{"formula": "(110) zinc-blende CdO surface", "case": "10.6 Å film", "xc": "DFT (r2SCAN)", "electron affinity [eV]": 5.2}
{"formula": "PtNiSi₂", "case": "(010)-oriented slab, about 12 Å thick (on the ordered crystal's own axes), with Pd for the outermost Pt", "xc": "DFT (r2SCAN)", "calculated band gap [eV]": 0.0}
{"formula": "SrSnN₂", "sg": "P4/nmm, tetragonal", "xc": "DFT (PBEsol)", "calculated widest gap near the Fermi level [eV]": 0.298, "calculated gap between filled and empty levels [eV]": 0.298}
{"formula": "Sc2InN3", "sg": "I4/mmm", "case": "O substituting for N (next to 4 In and 2 Sc), 1 in 15", "xc": "DFT (PBE)", "calculated widest gap near the Fermi level [eV]": 0.712, "calculated gap between filled and empty levels [eV]": 0.000}
{"formula": "AuAg₂", "sg": "Cm, monoclinic", "case": "neutral vacancy on the Au sublattice (VAu) (site 2 of 4), 36-atom cell, Au-rich", "xc": "DFT-LDA", "remark": "doubtful: it includes the strain energy of another functional's geometry", "defect formation energy [eV]": 1.4}
{"formula": "CsSbP₂O₈", "sg": "P3̄, trigonal", "case": "N replacing O (NO) (4-fold site), 4.17% N", "xc": "DFT (r2SCAN)", "net spin moment of the cell [μB]": 1.001, "largest spin moment on one atom [μB]": 0.584}
{"formula": "PbBrI", "sg": "R3m, rhombohedral", "case": "2D slab, 3 layers", "xc": "rev-vdW-DF2", "mean distance to the nearest neighbour [Å]": 3.123, "height between the outermost atoms [Å]": 16.98, "mean spacing of the layers [Å]": 6.701}
{"formula": "Mg₃ZnO₄", "sg": "Pm3̄m, cubic", "case": "neutral vacancy on the Mg sublattice (VMg), 32-atom cell, from the pure elements", "xc": "MACE-MPA-0 (machine-learned potential)", "defect formation energy [eV]": 6.1}
{"formula": "Mg₅ZnO₆", "sg": "P31m, trigonal", "xc": "DFT (PBEsol)", "calculated band gap [eV]": 2.9}
{"formula": "Si₃CO₈", "sg": "C2, monoclinic", "xc": "DFT (PBEsol)", "calculated widest gap near the Fermi level [eV]": 5.832, "calculated gap between filled and empty levels [eV]": 5.832}
{"formula": "TiSn₂S₆", "sg": "C2/m, monoclinic", "case": "2D slab, 2 layers", "xc": "optB88-vdW", "electron affinity [eV]": 6.2}
{"formula": "SnOS", "sg": "P213", "case": "(001) surface, 8.6 Å film", "xc": "DFT-LDA", "surface energy [J/m²]": 0.8}